DFT results

* zinc blende SiC, +0.5% (111) biaxial strain: GW (G0W0@PBE) calculated bandgap 2.1 eV; vs experiment: unstrained SiC (3C, F-43m): band gap = 2.2 eV (bulk)
* tetragonal KNaPbN₂ (P4̄m2), +1.5% axial strain along [110] at fixed cross-section: WC calculated bandgap 0.0 eV
* monoclinic Zn₂SiGeSb₄ (Pc): r²SCAN calculated bandgap 0.3 eV
* monoclinic ordered CdS₀.₇₅Se₀.₂₅ (Pm): PBE0 calculated bandgap 2.5 eV
* tetragonal SnMgO₂ (P4mm): LDA calculated bandgap 1.4 eV
* tetragonal CoZnTe₂ (P4̄m2), -1.5% (001) biaxial strain: GGA-PBEsol calculated bandgap 0.0 eV
* wurtzite GaN (P6₃mc): HSE calculated bandgap 2.9 eV; vs experiment: band gap = 3.39 eV (2H, direct)
* monoclinic Ba₂Ni₅Ge₄ (C2/m), -0.8% (010) biaxial strain: GGA-PBEsol calculated bandgap 0.0 eV